Computed values

Calculations on an H-decorated N dangling bond with two Si neighbours near the interface of Si3N4 on the polar surfaces of GaN (5.3 Å into amorphous Si3N4 from interface 1 (Ga face, (0001), of GaN)) with DFT-HSE06 (remark: one site in one model; a lower structure may be missing; a form with H as a separate proton is probably lower; not checked against measurements) yield a dissociation energy for release of a free H atom, defect charge q = 0 in both initial and final states of 4.46 eV and a binding energy of H in the p-type limit (EF at the GaN VBM, free-atom reference, positive if bound) of 2.64 eV.

With DFT-HSE06, we obtain for P on Si's site with added H near the interface of SiO2 on Si(001) (model 3) (0.3 Å into the Si from interface 1) (remark: one site in one model; not checked against measurements) a dissociation energy for release of a free H atom, defect charge q = +1 in both initial and final states of 2.10 eV.

With DFT-HSE06, we obtain for an In vacancy with added H near the interface of amorphous HfO2 on amorphous In2O3 (0.8 Å into the amorphous In2O3 from interface 1) (remark: one site in one model; not checked against measurements) a dissociation energy for release of a free H atom, defect charge q = +1 in both initial and final states of 4.22 eV, a dissociation energy for release of a free H atom, defect charge q = -1 in both initial and final states of 4.56 eV, a dissociation energy for release of a free H atom, defect charge q = -2 in both initial and final states of 5.24 eV and a binding energy of H relative to a free H atom (positive if bound), Fermi level at the CBM of amorphous In2O3 of 4.23 eV.

With DFT-r2SCAN, we obtain for a V_N–H complex near the Si3N4/polar Al0.25Ga0.75N interface (1.4 Å into amorphous Si3N4 from interface 2 (N face, (000-1), of Al0.25Ga0.75N)) (remark: one site in one model; the passivant doesn't stay bonded at the defect; its depth differs with its charge; not checked against measurements) a binding energy of H in the p-type limit (EF at the Al0.25Ga0.75N VBM, free-atom reference, positive if bound) of 5.28 eV and a binding energy with respect to free atomic hydrogen for a mid-gap Fermi level in Al0.25Ga0.75N (positive means favourable) of 3.83 eV.